r²SCAN gives La2Ag3Zn4In (space group No. 115) an imaginary part of the dielectric constant due to interband transitions at 3 eV of 7.5 and an imaginary part of the dielectric constant due to interband transitions at 5 eV of 6.4.

r²SCAN predicts that Hf2CuP (space group P21/m) has an imaginary part of the dielectric constant due to interband transitions at 3 eV of 13 and an imaginary part of the dielectric constant due to interband transitions at 5 eV of 11.